formula, symmetry, case, functional, remark, result
α-quartz germanium dioxide, -, "interstitial Mo (Mo_i), in the lowest-energy configuration along its migration path", r2SCAN, a rival form or path lies close; the supercell may bias an open shell's anisotropy; not checked against measurements, "P_min (q = +2, E_F at VBM), lowest principal value of the elastic dipole tensor P_ij (P > 0 for expansion) 3.1 eV; middle principal elastic dipole moment at charge +2, Fermi level at VBM (sign convention: positive expands the crystal) 6.2 eV; maximum principal elastic dipole, charge +2, E_F − E_VBM = 0 (positive for expansion) 9.5 eV"
HfZrO4, Pc, "Ta on Hf's site next to a vacancy of Zr, an ordered alloy, in its lowest form at each charge", HSE06, not checked against measurements, "P_min (q = -1, E_F at VBM), lowest principal value of the elastic dipole tensor P_ij (P > 0 for expansion) -6.2 eV; middle principal elastic dipole moment at charge -1, Fermi level at VBM (sign convention: positive expands the crystal) 0.3 eV; maximum principal elastic dipole, charge -1, E_F − E_VBM = 0 (positive for expansion) 11.8 eV"
diamond cubic silicon, -, "Sn–Ga complex (SnSi–GaSi), lowest formation energy configuration for each q", r2SCAN, -, "P_min (q = +1, E_F at VBM), lowest principal value of the elastic dipole tensor P_ij (P > 0 for expansion) -1.3 eV; middle principal elastic dipole moment at charge +1, Fermi level at VBM (sign convention: positive expands the crystal) 14.0 eV; maximum principal elastic dipole, charge +1, E_F − E_VBM = 0 (positive for expansion) 14.0 eV"
zinc-blende gallium arsenide, F-43m, "Si–N complex (SiGa–NAs), lowest formation energy configuration for each q", r2SCAN, -, "P_min (q = -1, E_F at VBM), lowest principal value of the elastic dipole tensor P_ij (P > 0 for expansion) -19.4 eV; middle principal elastic dipole moment at charge -1, Fermi level at VBM (sign convention: positive expands the crystal) -15.0 eV; maximum principal elastic dipole, charge -1, E_F − E_VBM = 0 (positive for expansion) 1.6 eV"
CuAu-I ordered In0.5Ga0.5As, P-4m2, "Zn–Te complex (ZnGa–TeAs), ordered alloy, lowest-energy configuration for each charge state", HSE06, not checked against measurements, lowest principal elastic dipole moment at charge 0 (positive sign: defect expands the lattice) 4.4 eV; second-largest principal component of the elastic dipole tensor for charge state 0 (positive if the defect expands the lattice) 4.5 eV; largest eigenvalue of the defect force-dipole tensor at charge 0 (positive when the defect expands the lattice) 5.7 eV
monoclinic HfO2, P21/c, "Lu on Hf's site next to Ta on Hf's site, in its lowest form at each charge", r2SCAN, the supercell may bias an open shell's anisotropy; not checked against measurements, "P_min (q = -1, E_F at VBM), lowest principal value of the elastic dipole tensor P_ij (P > 0 for expansion) 2.1 eV; middle principal elastic dipole moment at charge -1, Fermi level at VBM (sign convention: positive expands the crystal) 2.9 eV; maximum principal elastic dipole, charge -1, E_F − E_VBM = 0 (positive for expansion) 7.4 eV"
alpha-Ti, P63/mmc, "Pt on Ti's site next to a vacancy of Ti, in the lowest form on its migration path", RPBE, a rival form or path lies close; the same calculation in PBEsol missed its lab check, "lowest principal elastic dipole moment (positive sign: defect expands the lattice) -10.9 eV; second-largest principal component of the elastic dipole tensor (positive if the defect expands the lattice) -8.1 eV; elastic dipole tensor, max. principal value (> 0 for expansion) -4.3 eV"
monoclinic zirconia, -, "Ga–Al complex (GaZr–AlZr), lowest formation energy configuration for each q", HSE06, not checked against measurements, lowest principal elastic dipole moment at charge 0 (positive sign: defect expands the lattice) -13.1 eV; second-largest principal component of the elastic dipole tensor for charge state 0 (positive if the defect expands the lattice) -10.0 eV; largest eigenvalue of the defect force-dipole tensor at charge 0 (positive when the defect expands the lattice) 1.0 eV
alpha-quartz SiO2, P3221, "Sn on Si's site next to interstitial K, in its lowest form at each charge", r2SCAN, depends on the cell's size; not checked against measurements, "P_min (q = +1, E_F at VBM), lowest principal value of the elastic dipole tensor P_ij (P > 0 for expansion) 4.3 eV; middle principal elastic dipole moment at charge +1, Fermi level at VBM (sign convention: positive expands the crystal) 8.9 eV; maximum principal elastic dipole, charge +1, E_F − E_VBM = 0 (positive for expansion) 16.8 eV"
diamond (carbon), -, "C–S complex (C_i–S_C), lowest formation energy configuration for each q", HSE06, -, "P_min (q = +1, E_F at VBM), lowest principal value of the elastic dipole tensor P_ij (P > 0 for expansion) 25.4 eV; middle principal elastic dipole moment at charge +1, Fermi level at VBM (sign convention: positive expands the crystal) 44.4 eV; maximum principal elastic dipole, charge +1, E_F − E_VBM = 0 (positive for expansion) 75.4 eV"
beta-gallium oxide, C2/m, "Hf–Fe complex (HfGa–FeGa), lowest formation energy configuration for each q", HSE06, the supercell may bias an open shell's anisotropy; not checked against measurements, lowest principal elastic dipole moment at charge 0 (positive sign: defect expands the lattice) 13.1 eV; second-largest principal component of the elastic dipole tensor for charge state 0 (positive if the defect expands the lattice) 14.3 eV; largest eigenvalue of the defect force-dipole tensor at charge 0 (positive when the defect expands the lattice) 15.6 eV
wurtzite gallium nitride, -, "Mn–B complex (MnGa–BGa), lowest formation energy configuration for each q", r2SCAN, not checked against measurements, "P_min (q = +1, E_F at VBM), lowest principal value of the elastic dipole tensor P_ij (P > 0 for expansion) -21.1 eV; middle principal elastic dipole moment at charge +1, Fermi level at VBM (sign convention: positive expands the crystal) -17.6 eV; maximum principal elastic dipole, charge +1, E_F − E_VBM = 0 (positive for expansion) -10.6 eV"